First-principles data

Crystal & Functional & Remark & Thermodynamic threshold (T = 0 K) [eV] \\
\hline
the gas-phase dissociative ionization e⁻ + NbO(OH)3 → NbO(OH)2⁺ + OH + 2 e⁻ & B2GP-PLYP-D3(BJ)//ωB97X-D3(BJ) & not checked against measurements & 12.68 \\
gas-phase dissociative electron attachment e⁻ + Te(vinyl)Cl → TeCl + C2H3⁻ & B2GP-PLYP-D3(BJ)//ωB97X-D3(BJ) & not checked against measurements & 2.01 \\
Cl atom elimination from V(SiH$_{3}$)Cl$_{3}$ upon gas-phase electron capture to leave the V(SiH$_{3}$)Cl$_{2}$⁻ anion & PBE0-D3(BJ)//ωB97X-D3(BJ) & not checked against measurements & 0.69 \\
ionizing collision of an electron with a free TaF$_{2}$Cl$_{3}$ molecule producing TaF$_{2}$Cl$_{2}$ + Cl⁺ + 2e & PBE0-D3(BJ)//ωB97X-D3(BJ) & not checked against measurements & 16.96 \\